Computed values

ScLaBiFeO6 [R3], +1.6% biaxial strain in the (0001) plane
functional: SevenNet-l3i5+D3(BJ) (machine-learned potential)
strain energy per atom: 5.499 meV per atom
average of the two in-plane principal stresses (tension taken as positive): 4.346 GPa

L21 Ni2MnIn, under biaxial strain of -0.8% in the (001) plane
functional: PET-OMat-S (machine-learned potential)
strain energy per atom: -0.105 meV per atom
average of the two in-plane principal stresses (tension taken as positive): 0.142 GPa